Computed values

Crystal & Symmetry & Functional & Result \\
\hline
KFeS2 & C2/c, monoclinic & DFT-r2SCAN & hole effective mass in the heaviest direction 6.106 m_e; separation ΔE between the top valence band and the next lower band at the hole band edge 0.35 eV \\
Zn(NH3)CN2 & Pna21 & r²SCAN+rVV10 & V/N 11 Å3/atom \\
RbGeCl3 & R3m, rhombohedral & DFT-HSE06 & magnetization M 0.0 μ_B/atom \\
α-NbPd3 & - & DFT-r2SCAN & Fermi speed 5.12 10⁵ m/s \\